First-principles data

(2×2) oxygen-covered Ru(0001) surface (¼ ML in threefold hcp sites), MoCl5 adsorbed on a full inhibitor layer of (dimethylamino)trimethylsilane (bound by SiMe3(NMe2) → SiC3H9* + C2H6N*; 1.1 per nm²), slab cell with a surface area of 1.76 nm²
functional: optB88-vdW//r²SCAN+rVV10
remark: not checked against measurements; the inhibitors move aside, over an unknown barrier
molecular ΔE_ads (negative for binding): -3.55 eV

amorphous HfO2 with 6.7 OH per nm², carrying the product of Mo(cht)(CO)3 → Mo(cht)(CO)2* + CO, H2 adsorbed, 1.19 nm² cell, gas at 10 Pa
functional: transition-state theory on HSE06-D3(BJ)//r²SCAN+rVV10
remark: not checked against measurements; one patch of a glass that a learned potential made; the precursor's own reaction is doubtful; the reference surface relaxed to a lower form
log10 θ_eq of the intact molecule at 250 °C, neglecting reactions: -7.8

α-cristobalite SiO2(101) with 4.9 NH2 per nm², reaction N-H* + MoOCl4 → N-MoOCl3* + HCl, 1.63 nm² cell
functional: r²SCAN+rVV10
remark: this method missed its lab check on barriers; the slab has a lower form; the surface is metastable, as it has a lower form
surface reaction barrier starting from the adsorbed state: 0.77 eV
E_TS relative to the separated reactants: -0.50 eV

a-MoO3 with 4.1 OH/nm² (Mo native oxide model), reaction Ru(tmm)(CO)3 → Ru(tmm)(CO)2* + CO (Ru(tmm)(CO)3 = tricarbonyl(trimethylenemethane)ruthenium) at a full inhibitor layer of ethanol (bound by EtOH + OH* → C2H5O* + H2O; 3.4 per nm²), less one molecule per cell,, at a gas pressure of 10 Pa, in a 1.46 nm² simulation cell
functional: transition-state theory on HSE06-D3(BJ)//r²SCAN+rVV10
remark: not checked against measurements; from a constrained structure, not a true saddle; one patch of a glass that a learned potential made; with estimated vibrations
base-10 logarithm of the unimolecular rate constant from the adsorbed state in s⁻¹ at 250 °C: -2.8